formula  space group  case  method  result
AlV2Se4  P-1  -  r²SCAN+rVV10  largest atomic moment 2.10 μB; magnetisation 0.00 T; lead of parallel spins over the best other order -51 meV per magnetic atom
NiPd2Te2 (nickel palladium telluride)  P321, no. 150  (20-21)-oriented surface, nonmagnetic calculation  DFT-r2SCAN  work function 4.8 eV